compound  case  method  remark  result
iridium thermal ALD on the Ir(111) surface by alternating IrCl3 and CH3CH2OH pulses  doses: 10 Pa for 2 s then 100 Pa for 10 s, with 5 s purges  a mean-field microkinetic model on optB88-vdW//rev-vdW-DF2 (worse than guessing on published processes)  this model missed its lab check; unlimited, CVD-like growth from an endless supply of gas, with solid C favoured  net Ir GPC at 300 °C 21 atoms/nm²; net Ir GPC at 400 °C 1300 atoms/nm²
AB-type thermal ALD of IrSi (A = IrCl3, B = SiH2I2) on Si-terminated IrSi(011) (cell axes b < a < c)  doses: 10 Pa for 2 s then 100 Pa for 10 s, with 5 s purges  a mean-field microkinetic model on RPBE//rev-vdW-DF2 (worse than guessing on published processes)  this model missed its lab check; growth from the precursor alone may be false; some by-products' volatility is assumed; saturation is unsure, as dense layers rebuild the surface; unlimited, CVD-like growth from an endless supply of gas, off the film's composition; not yet steady  net Ir GPC at 100 °C 0.41 atoms/nm²; net Si GPC at 100 °C 0.00 atoms/nm²